DFT results

RhAuCuZn [F-43m], neutral Au-on-Cu antisite, 32-atom cell, from the pure elements by DFT-PBEsol → formation energy E_f 0.6 eV
Al2Pt3Ca [P6/mmm, #191], neutral aluminum vacancy defect, supercell size: 36 atoms, reference: pure elements by r2SCAN+SOC (remark: doubtful: it includes the strain energy of another functional's geometry) → formation energy E_f 2.5 eV
ordered SnS1.75Te0.25 [Pm, #6], neutral tin on the sulfur site (site 4 of 7), supercell size: 24 atoms, reference: pure elements by optB86b-vdW (remark: doubtful: it includes the strain energy of another functional's geometry) → formation energy E_f 1.2 eV
Ga3Ag3Mg [R-3, #148], neutral silver vacancy defect, supercell size: 28 atoms, reference: pure elements by DFT (LDA) (remark: doubtful: it includes the strain energy of another functional's geometry) → formation energy E_f 0.7 eV
ordered Ge0.8Si0.2 [Cm, #8], neutral germanium vacancy defect (site 2 of 8), supercell size: 50 atoms, chemical potential limit: Ge-rich by DFT-PBEsol → formation energy E_f 2.6 eV
TaTiGe [P31m, #157], neutral germanium vacancy defect (9-fold site), supercell size: 27 atoms, reference: pure elements by PET-OMAD-S (machine-learned potential) → formation energy E_f 3.3 eV
TiSnBa2O6 [Fm-3m, #225], neutral tin on the titanium site, supercell size: 40 atoms, reference: pure elements by DFT-PBEsol → formation energy E_f 4.8 eV
Al5Ag3 [P2/m, #10], neutral native aluminum interstitial, supercell size: 32 atoms, chemical potential limit: Ag-rich by DFT-r2SCAN (remark: doubtful) → formation energy E_f 2.6 eV
TiHfGe2O8 [Imm2, #44], neutral titanium on the germanium site (site 2 of 2), supercell size: 24 atoms, reference: pure elements by r2SCAN+D3(BJ) → formation energy E_f -4.8 eV
InSc3Y2N6 [C2, #5], neutral scandium vacancy defect (site 3 of 3), supercell size: 36 atoms, reference: pure elements by mBEEF (remark: doubtful: it includes the strain energy of another functional's geometry) → formation energy E_f 9.4 eV
La2PdSb2 [P63mc], neutral Pd interstitial, 40-atom cell, from the pure elements by PET-OMAD-S (machine-learned potential) → formation energy E_f -1.4 eV
Ac2PH2Br [P-3m1, #164], neutral phosphorus vacancy defect, supercell size: 24 atoms, reference: pure elements by MS1 (remark: doubtful: it includes the strain energy of another functional's geometry) → formation energy E_f 4.3 eV
W3TaS7Se [Pm, #6], neutral tungsten vacancy defect (next to 4 S and 2 Se), supercell size: 24 atoms, reference: pure elements by rVV10 → formation energy E_f 4.7 eV
CrMo6TiN8 [P-1, #2], neutral molybdenum vacancy defect (site 1 of 3), supercell size: 32 atoms, reference: pure elements by DFT-r2SCAN → formation energy E_f 0.9 eV
HPbOI [C2/m], neutral I vacancy, 32-atom cell, from the pure elements by PET-MAD-S 1.6 (machine-learned potential) (remark: doubtful: it includes the strain energy of another functional's geometry) → formation energy E_f 2.4 eV
SnZrSe4, neutral selenium vacancy defect (site 1 of 3) in a sheet, supercell size: 36 atoms, reference: pure elements by SevenNet-l3i5 (machine-learned potential) → formation energy E_f 1.8 eV
Pt8Sc2As [P4/mmm, #123], neutral platinum vacancy defect (site 2 of 3), supercell size: 33 atoms, reference: pure elements by DFT-PBEsol → formation energy E_f 2.1 eV
RbSiH3 [P21/m], neutral H vacancy (site 1 of 2), 30-atom cell, from the pure elements by PET-OMat-S (machine-learned potential) → formation energy E_f 1.1 eV
Ni5PdFe4Mn2 [P2/m, #10], neutral manganese on the nickel site (next to 4 Fe, 4 Mn, 2 Ni and 2 Pd), supercell size: 24 atoms, reference: pure elements by DFT-HSE06 (remark: doubtful: it includes the strain energy of another functional's geometry) → formation energy E_f 1.5 eV
Zn11PdZr [P-1, #2], neutral zinc vacancy defect (next to 2 Pd and 8 Zn), supercell size: 26 atoms, reference: pure elements by DFT-PBEsol → formation energy E_f 1.0 eV
CuPd5Se8 [I-4m2, #119], neutral palladium vacancy defect (4-fold site), supercell size: 28 atoms, reference: pure elements by BEEF-vdW (remark: doubtful: it includes the strain energy of another functional's geometry) → formation energy E_f 0.4 eV
Ga2Zn3Ge3N8 [P-4, #81], neutral germanium vacancy defect (site 2 of 2), supercell size: 32 atoms, reference: pure elements by PET-OMat-S+D3(BJ) (machine-learned potential) → formation energy E_f 7.7 eV
MoTa8 [I4/mmm, #139], neutral interstitial carbon, supercell size: 27 atoms, reference: pure elements by DFT-PBEsol (remark: doubtful) → formation energy E_f -0.8 eV
Ni3GeSi2 [P21/m], neutral Ge-on-Ni antisite (next to 2 Ge, 4 Ni and 4 Si), 24-atom cell, from the pure elements by DFT-r2SCAN → formation energy E_f 3.7 eV